| Crystal | Symmetry | Case | Method | Remark | Result |
|---|---|---|---|---|---|
| La<sub>6</sub>In<sub>2</sub>NO | No. 225 | neutral oxygen-site vacancy (V<sub>O</sub>), supercell size: 40 atoms | HSE06 | - | average DOS within approximately ±0.4 eV of the Fermi level 0.468 states/eV per atom |
| VTa<sub>4</sub>NbC<sub>6</sub> | No. 164 | - | r2SCAN-L | - | average DOS within approximately ±0.4 eV of the Fermi level 0.376 states/eV per atom |
| Hf<sub>2</sub>CrN<sub>3</sub> | No. 164 | aluminum on the chromium site (Al<sub>Cr</sub>), substituted fraction x = 1/8 | r2SCAN | - | average DOS within approximately ±0.4 eV of the Fermi level 0.273 states/eV per atom; spin polarisation in the vicinity of the Fermi level -21.71 %; total magnetic moment per cell 14.17 μB; highest spin moment of any atom 2.186 μB |
| Mg<sub>2</sub>Au<sub>4</sub>Sn | No. 12 | neutral antisite magnesium on the tin sublattice (Mg<sub>Sn</sub>), supercell size: 42 atoms | r2SCAN+SOC | - | average DOS within approximately ±0.4 eV of the Fermi level 0.294 states/eV per atom |
| Y2MnNi4P3 | P-4m2 | - | r2SCAN | - | average DOS within approximately ±0.4 eV of the Fermi level 0.550 states/eV per atom; spin polarisation in the vicinity of the Fermi level -0.33 %; highest spin moment of any atom 3.608 μB |
| C49 ZrSi<sub>2</sub> | - | - | rMS-RPBEl | - | average DOS within approximately ±0.4 eV of the Fermi level 0.241 states/eV per atom |
| La<sub>2</sub>PtPdP<sub>2</sub> | No. 187 | - | SOGGA | - | average DOS within approximately ±0.4 eV of the Fermi level 0.404 states/eV per atom |
| Mg4Sn3 | Immm | neutral Sn interstitial, 35-atom cell | r2SCAN | - | average DOS within approximately ±0.4 eV of the Fermi level 0.344 states/eV per atom |
| Sr<sub>3</sub>PtAl<sub>2</sub>InSn<sub>2</sub> | No. 38 | - | r2SCAN | - | average DOS within approximately ±0.4 eV of the Fermi level 0.421 states/eV per atom; excess enthalpy over a mechanical mixture of P-62m Sr<sub>3</sub>PtIn<sub>3</sub>Sn<sub>2</sub> and P-62m Sr<sub>3</sub>PtAl<sub>3</sub>Sn<sub>2</sub> 1.224 meV atom⁻¹ |
| ScPd5Te | P4/mmm | neutral C interstitial, 28-atom cell | optB88-vdW | - | average DOS within approximately ±0.4 eV of the Fermi level 0.456 states/eV per atom |
| Ba<sub>2</sub>Au<sub>5</sub>As<sub>3</sub> | No. 115 | - | r2SCAN-L | - | average DOS within approximately ±0.4 eV of the Fermi level 0.309 states/eV per atom |
| TaMoFe<sub>4</sub> | No. 216 | tungsten on the molybdenum site (W<sub>Mo</sub>), substituted fraction x = 1/4 | r2SCAN | - | average DOS within approximately ±0.4 eV of the Fermi level 0.767 states/eV per atom; spin polarisation in the vicinity of the Fermi level 9.71 %; total magnetic moment per cell 38.75 μB; highest spin moment of any atom 2.475 μB |
| TaPd<sub>6</sub>Te | No. 123 | neutral antisite palladium on the tellurium sublattice (Pd<sub>Te</sub>), supercell size: 32 atoms | PBEsol | - | average DOS within approximately ±0.4 eV of the Fermi level 0.493 states/eV per atom |
| Hf<sub>5</sub>Ga<sub>2</sub>C<sub>3</sub> | No. 2 | neutral hafnium-site vacancy (V<sub>Hf</sub>) (site 3 of 3), supercell size: 30 atoms | PBEsol | - | average DOS within approximately ±0.4 eV of the Fermi level 0.310 states/eV per atom |
| Ti<sub>3</sub>NSe | No. 63 | sulfur on the selenium site (S<sub>Se</sub>), substituted fraction x = 1/6 | HSE06 | - | average DOS within approximately ±0.4 eV of the Fermi level 0.418 states/eV per atom |
| SrAu3Zn2 | P6/mmm | Al substituting for Zn, 1 in 12 | r2SCAN | - | average DOS within approximately ±0.4 eV of the Fermi level 0.372 states/eV per atom |
| Mo<sub>3</sub>VS<sub>6</sub>Se<sub>2</sub> | No. 44 | tellurium on the selenium site (Te<sub>Se</sub>), substituted fraction x = 1/4 | HSE06+D3(BJ) | doubtful | average DOS within approximately ±0.4 eV of the Fermi level 0.182 states/eV per atom |
| Co<sub>3</sub>Pt<sub>2</sub>Pd<sub>2</sub>Ni | No. 115 | copper on the cobalt site (Cu<sub>Co</sub>) (site 3 of 3), substituted fraction x = 1/12 | PBEsol | - | average DOS within approximately ±0.4 eV of the Fermi level 1.239 states/eV per atom; spin polarisation in the vicinity of the Fermi level -55.23 %; total magnetic moment per cell 28.72 μB; highest spin moment of any atom 1.947 μB |
| CeSeH | No. 194 | iodine on the selenium site (I<sub>Se</sub>), substituted fraction x = 1/8 | PBEsol | - | average DOS within approximately ±0.4 eV of the Fermi level 2.213 states/eV per atom; spin polarisation in the vicinity of the Fermi level 79.14 %; total magnetic moment per cell 8.686 μB; highest spin moment of any atom 0.861 μB |
| V<sub>3</sub>Ag<sub>2</sub>SbS<sub>6</sub> | No. 157 | phosphorus on the sulfur site (P<sub>S</sub>) (3-fold site), substituted fraction x = 1/18 | HSEsol | - | average DOS within approximately ±0.4 eV of the Fermi level 0.413 states/eV per atom |
| Sn4GeSi3 | R3m | In substituting for Sn (site 1 of 4), 1 in 16 | r2SCAN | - | average DOS within approximately ±0.4 eV of the Fermi level 0.162 states/eV per atom |
| Ti<sub>2</sub>FeRh<sub>5</sub>B<sub>2</sub> | No. 127 | neutral antisite iron on the titanium sublattice (Fe<sub>Ti</sub>), supercell size: 40 atoms | PBEsol | - | average DOS within approximately ±0.4 eV of the Fermi level 0.749 states/eV per atom; spin polarisation in the vicinity of the Fermi level -35.04 %; total magnetic moment per cell 19.28 μB; highest spin moment of any atom 3.109 μB |
| Sr2Pd4CuGe3 | P-4m2 | - | r2SCAN+SOC | - | average DOS within approximately ±0.4 eV of the Fermi level 0.504 states/eV per atom |
| TaWRu6 | P4/mmm | neutral W-on-Ru antisite (next to 8 Ru, 2 Ta and 2 W), 32-atom cell | r2SCAN | - | average DOS within approximately ±0.4 eV of the Fermi level 0.965 states/eV per atom |
| HfCuSn | P31m | Li substituting for Cu, 1 in 9 | HSE06 | - | average DOS within approximately ±0.4 eV of the Fermi level 0.338 states/eV per atom |
| L21-TiNi<sub>2</sub>Al | - | - | MS-B86bl | - | average DOS within approximately ±0.4 eV of the Fermi level 0.738 states/eV per atom |
| Ba<sub>2</sub>MgGa<sub>4</sub>Al<sub>3</sub> | No. 21 | - | LDA | - | average DOS within approximately ±0.4 eV of the Fermi level 0.320 states/eV per atom |
| beta-Mn-type Mo<sub>3</sub>Al<sub>2</sub>C | - | - | r2SCAN | - | average DOS within approximately ±0.4 eV of the Fermi level 0.617 states/eV per atom |
| Mn<sub>2</sub>Ni<sub>3</sub>Si | No. 194 | germanium on the silicon site (Ge<sub>Si</sub>), substituted fraction x = 1/6 | PBEsol | - | average DOS within approximately ±0.4 eV of the Fermi level 0.707 states/eV per atom; spin polarisation in the vicinity of the Fermi level -23.81 %; total magnetic moment per cell 47.79 μB; highest spin moment of any atom 3.491 μB |
| Y<sub>8</sub>Co<sub>3</sub>IrPd<sub>2</sub> | No. 6 | - | HISS | - | average DOS within approximately ±0.4 eV of the Fermi level 0.413 states/eV per atom; excess enthalpy over a mechanical mixture of R-3m Y<sub>4</sub>Ir<sub>2</sub>Pd and R-3m Y<sub>4</sub>Co<sub>2</sub>Pd 2.071 meV atom⁻¹ |
| B11 TiAg | - | zirconium on the titanium site (Zr<sub>Ti</sub>), substituted fraction x = 1/16 | r2SCAN+SOC | - | average DOS within approximately ±0.4 eV of the Fermi level 0.520 states/eV per atom |
| MnCu<sub>2</sub>Ni | No. 123 | - | PBEsol | - | average DOS within approximately ±0.4 eV of the Fermi level 0.530 states/eV per atom; spin polarisation in the vicinity of the Fermi level -46.09 %; highest spin moment of any atom 3.570 μB |